First-principles data

1. MgIrP in P21/c, Rh substituting for Ir, 1 in 8: mBEEF substitution energy -0.5 eV